Simulation summary

RuSi4P4 (space group P1), N_P, 1a (0.77, 0.64, 0.56) / r²SCAN with HSE06 band edges (remark: further charges may be stable) / ZPL for capture of a valence-band hole (initial charge state -2) 2.03 eV / Franck-Condon shift dFC for capture of a hole by a center of charge -2 0.75 eV / mean phonon energy ħω for hole capture at q = -2 25 meV / S (Huang–Rhys, lower bound) for h⁺ capture at q = -2 30.3 / classical barrier for nonradiative hole capture in charge state -2 0.55 eV / emission maximum assuming radiative hole capture by a center of charge -2 1.28 eV
Na2Se3 (space group Pnma), Sb_Se, 4c lattice site at (0.38, 0.25, 0.2) in reduced coordinates / r²SCAN with HSE06 band edges / ZPL for capture of a valence-band hole (initial charge state -1) 1.21 eV / Franck-Condon shift dFC for capture of a hole by a center of charge -1 0.30 eV / mean phonon energy ħω for hole capture at q = -1 20 meV / S (Huang–Rhys, lower bound) for h⁺ capture at q = -1 15.1 / classical barrier for nonradiative hole capture in charge state -1 0.69 eV / emission maximum assuming radiative hole capture by a center of charge -1 0.91 eV
BaCuScS3 (space group Cmcm), Cu_Sc / r²SCAN with HSE06 band edges (remark: further charges may be stable) / zero-phonon line (ZPL) for electron capture at q = -1 1.02 eV / dFC (electron capture, initial charge state -1) 0.47 eV / mean phonon energy ħω for electron capture at q = -1 17 meV / lower-bound Huang-Rhys factor for capture of an electron by the defect with charge -1 27.6 / classical energy barrier to non-radiative electron capture by the defect in charge state -1 0.15 eV / luminescence peak if a centre of charge -1 captures an electron radiatively 0.54 eV
SrY2Si3O10 (space group P-1), F_O, 2i site at (0.03, 0.71, 0.04) / r²SCAN with HSE06 band edges / ZPL for capture of a valence-band hole (initial charge state -1) 5.17 eV / Franck-Condon shift dFC for capture of a hole by a center of charge -1 2.24 eV / mean phonon energy ħω for hole capture at q = -1 58 meV / S (Huang–Rhys, lower bound) for h⁺ capture at q = -1 38.5 / classical barrier for nonradiative hole capture in charge state -1 0.96 eV / emission maximum assuming radiative hole capture by a center of charge -1 2.93 eV